Computed values

With HISS, we obtain for WHf₂S₃Se₃ (P3m1) a computed band gap of 0.00 eV.